{"formula": "3C-SiC", "sg": "F-43m", "case": "Sn migration by the interstitial mechanism, path: the lowest for long-range travel, charge +4", "xc": "DFT-PBEsol", "remark": "a rival form or path lies close; not checked against measurements", "lowest principal value of the saddle's elastic dipole less the ground state's orientation average (positive if it expands the crystal) [eV]": -8.2, "middle principal value of the saddle's elastic dipole less the ground state's orientation average (positive if it expands the crystal) [eV]": -3.7, "highest principal value of the saddle's elastic dipole less the ground state's orientation average (positive if it expands the crystal) [eV]": 19.6}
{"formula": "2H-aluminum nitride", "case": "carbon–vacancy pair moving on the nitrogen sublattice, path: the lowest for long-range travel within one plane, charge 0", "xc": "DFT-HSE06", "remark": "a rival form or path lies close; not checked against measurements", "lowest principal value of the saddle's elastic dipole less the ground state's orientation average (positive if it expands the crystal) [eV]": -0.8, "middle principal value of the saddle's elastic dipole less the ground state's orientation average (positive if it expands the crystal) [eV]": 1.9, "highest principal value of the saddle's elastic dipole less the ground state's orientation average (positive if it expands the crystal) [eV]": 18.4}
{"formula": "monoclinic HfO2", "sg": "P21/c", "case": "Pd migration by the interstitial mechanism, path: the lowest for long-range travel within one plane, charge 0", "xc": "DFT-HSE06", "remark": "not checked against measurements", "lowest principal value of the saddle's elastic dipole less the ground state's orientation average (positive if it expands the crystal) [eV]": 2.3, "middle principal value of the saddle's elastic dipole less the ground state's orientation average (positive if it expands the crystal) [eV]": 15.8, "highest principal value of the saddle's elastic dipole less the ground state's orientation average (positive if it expands the crystal) [eV]": 26.5}
{"formula": "β-silicon nitride", "case": "interstitial argon diffusion, path: the lowest for long-range travel along one line, charge 0", "xc": "DFT-r2SCAN", "remark": "not checked against measurements", "lowest principal value of the saddle's elastic dipole less the ground state's orientation average (positive if it expands the crystal) [eV]": -0.7, "middle principal value of the saddle's elastic dipole less the ground state's orientation average (positive if it expands the crystal) [eV]": 0.2, "highest principal value of the saddle's elastic dipole less the ground state's orientation average (positive if it expands the crystal) [eV]": 0.2}
{"formula": "monoclinic gallium(III) oxide", "case": "interstitial copper diffusion, path: the lowest for long-range travel along one line, charge +2", "xc": "DFT-HSE06", "remark": "a rival form or path lies close; the supercell may bias an open shell's anisotropy; not checked against measurements", "lowest principal value of the saddle's elastic dipole less the ground state's orientation average (positive if it expands the crystal) [eV]": -13.4, "middle principal value of the saddle's elastic dipole less the ground state's orientation average (positive if it expands the crystal) [eV]": 3.5, "highest principal value of the saddle's elastic dipole less the ground state's orientation average (positive if it expands the crystal) [eV]": 4.6}
{"formula": "sapphire (aluminum oxide)", "case": "chlorine–vacancy pair moving on the oxygen sublattice, path: the lowest for long-range travel, charge +3", "xc": "DFT-PBEsol", "remark": "a rival form or path lies close; the pair may not be bound; not checked against measurements", "lowest principal value of the saddle's elastic dipole less the ground state's orientation average (positive if it expands the crystal) [eV]": -4.9, "middle principal value of the saddle's elastic dipole less the ground state's orientation average (positive if it expands the crystal) [eV]": 12.1, "highest principal value of the saddle's elastic dipole less the ground state's orientation average (positive if it expands the crystal) [eV]": 14.0}
{"formula": "wurtzite GaN", "sg": "P63mc", "case": "Mg migration by the interstitial mechanism, path: the lowest for long-range travel, charge +2", "xc": "DFT-HSE06", "remark": "a rival form or path lies close; not checked against measurements", "lowest principal value of the saddle's elastic dipole less the ground state's orientation average (positive if it expands the crystal) [eV]": 1.3, "middle principal value of the saddle's elastic dipole less the ground state's orientation average (positive if it expands the crystal) [eV]": 9.1, "highest principal value of the saddle's elastic dipole less the ground state's orientation average (positive if it expands the crystal) [eV]": 9.1}
{"formula": "diamond cubic silicon", "sg": "Fd-3m, no. 227", "case": "interstitial zinc diffusion, path: the lowest for long-range travel, charge 0", "xc": "DFT-r2SCAN", "remark": "this method missed its lab check", "lowest principal value of the saddle's elastic dipole less the ground state's orientation average (positive if it expands the crystal) [eV]": -9.2, "middle principal value of the saddle's elastic dipole less the ground state's orientation average (positive if it expands the crystal) [eV]": 6.4, "highest principal value of the saddle's elastic dipole less the ground state's orientation average (positive if it expands the crystal) [eV]": 6.4}
{"formula": "monoclinic zirconium dioxide", "sg": "P21/c, no. 14", "case": "interstitial indium diffusion, path: the lowest for long-range travel within one plane, charge +3", "xc": "DFT-PBEsol", "remark": "a rival form or path lies close; not checked against measurements", "lowest principal value of the saddle's elastic dipole less the ground state's orientation average (positive if it expands the crystal) [eV]": 6.1, "middle principal value of the saddle's elastic dipole less the ground state's orientation average (positive if it expands the crystal) [eV]": 10.8, "highest principal value of the saddle's elastic dipole less the ground state's orientation average (positive if it expands the crystal) [eV]": 16.3}
{"formula": "tetragonal germania", "case": "interstitial silicon diffusion, path: the lowest for long-range travel along one line, charge +4", "xc": "DFT-PBEsol", "remark": "not checked against measurements", "lowest principal value of the saddle's elastic dipole less the ground state's orientation average (positive if it expands the crystal) [eV]": -0.5, "middle principal value of the saddle's elastic dipole less the ground state's orientation average (positive if it expands the crystal) [eV]": -0.5, "highest principal value of the saddle's elastic dipole less the ground state's orientation average (positive if it expands the crystal) [eV]": 1.6}